Computed values

magnesium cadmium sulfide MgCd2S3 [P3m1], Bi_S center (site 1 of 6), 1 out of 18
functional: r²SCAN
substitution energy: 4.15 eV

ZrVMn4 [F-43m], neutral Zr vacancy, 24-atom cell, from the pure elements
functional: PET-OMat-S (machine-learned potential)
defect formation energy: 3.42 eV